Simulation summary

crystal	symmetry	functional	result
AuCa5Si2	I4/mcm, No. 140	r²SCAN	states at the Fermi level 0.50 per eV per atom
AuBiBaSe3	P21/m, No. 11	r2SCAN shifted to the HSE06 gap with spin–orbit coupling	calculated onset above band gap 0.61 eV; onset of direct absorption at 10 per μm 2.15 eV; direct absorption at 589 nm 9.0 per μm; efficiency of an ideal solar cell 0.5 μm thick by direct absorption 16.7 %
CoMnO3	C2/m	r2SCAN+U	electron mass (along b) 1.5 m_e; electron mass (at 3° from a) 1.9 m_e; electron mass (at 3° from the normal to the ab plane) 3.4 m_e
Mo3HfCs2O12	C2/c, No. 15	r²SCAN	energy of formation -2.5 eV/atom
C18H22CuN4O8	P-1, No. 2	r2SCAN+rVV10	site moments (Cu) 0.66 μB
CaY2Pd3Al3	Amm2	r²SCAN	elastic constant (C44) 32.5 GPa; elastic constant (C55) 41.0 GPa; elastic constant (C66) 52.2 GPa
CaBa2TeO6	Fm-3m, No. 225	r2SCAN shifted to the HSE06 gap	onset of direct absorption at 10 per μm 6.49 eV; direct absorption at 589 nm 0.00 per μm; efficiency of an ideal solar cell 0.5 μm thick by direct absorption 0.0 %
GaSc5S4	I4/m, No. 87	r²SCAN	plasma frequency 3.81 eV; rms Fermi velocity 5.52 ×10⁵ m/s; resistivity times mean free path 19.2 ×10⁻¹⁶ Ω m²; lowest plasma frequency 3.57 eV; highest plasma frequency 4.25 eV; resistivity times mean free path along best axis 15.7 ×10⁻¹⁶ Ω m²